First-principles data

Calculations on the (001) surface of RuMnP₂ [P2₁/m, #11] (18.0 Å film) with PBEsol (remark: doubtful) yield a mean NN distance of 2.269 angstrom, a slab thickness d between the centres of the outermost atoms of 17.25 angstrom and a minimum distance between any two atoms of 2.211 angstrom.

With PBE+rVV10L+U, we obtain for Suzuki-type MnNa₆Cl₈ a magnetic moment per atom of 0.33 μB/atom.

With PBEsol, we obtain for the (112̄0) surface of Zn₃HgCdS₅ [R3m, #160] (5.9 Å film) a mean NN distance of 2.312 angstrom, a slab thickness d between the centres of the outermost atoms of 4.542 angstrom and a minimum distance between any two atoms of 2.241 angstrom.

With PBE, we obtain for the neutral sulfur self-interstitial in Cd₂ZnSSe₂ [Cm, #8] (30-atom cell) a theoretical maximum gap around the Fermi energy of 0.702 eV and a theoretical energy gap between occupied and unoccupied states of 0.702 eV.